DFT results

* amorphous SiO2 with 2.1 OSiMe3 and 2.1 OH per nm², C atom (in C2H4O2; bonded to 2 O and C, and to C of the surface) of reacted acetic acid (turned into C3H7O2 (with CH3 from the slab, on Si)), adsorbed at an areal density of 0.69/nm²: PBEsol ΔSCF on r2SCAN+rVV10 geometries (remark: not checked against measurements; one small patch, and a learned potential made the glass; the surface is metastable, as it has a lower form; other products may be lower) C 1s BE shift (reference: C attached to C and 2 O in AcOH vapor) -2.48 eV
* uncovered (0001) face of ruthenium, C atom (bonded to H, 2 C and Ru, and to 2 Ru of the surface) of intact adsorbed (benzene)(1,3-cyclohexadiene)ruthenium, adsorbed at an areal density of 0.99/nm²: PBEsol ΔSCF on r2SCAN+rVV10 geometries (remark: not checked against measurements; partly dissociated, with a bond stretched by over 18%; at best metastable, as a reacted form is lower) core-level C 1s binding-energy shift (relative to C bonded to H, 2 C and Ru in gaseous Ru(C6H6)(chd), 1.42, 1.43 and 2.13 Å from its heavy neighbours, after adding the adsorbate-free surface's work function) 0.15 eV
* hydroxylated (-111) face of monoclinic-phase HfO2 bearing 2.3 terminal and 2.3 bridging OH groups per square nanometer, C atom (in CO2; bonded to 2 O, and to O of the surface) of reacted CO2 (turned into CHO3 (with OH from the slab, on Hf)), adsorbed at an areal density of 0.76/nm²: r2SCAN ΔSCF on r2SCAN+rVV10 geometries (remark: not checked against measurements; other products may be lower; less sure, as electrons probably drifted into a level that the hole pulls down) C 1s binding energy shift relative to C bonded to 2 O in gas-phase CO2 -2.28 eV, final-state contribution to the C 1s core-level shift relative to C bonded to 2 O in gas-phase CO2 -2.68 eV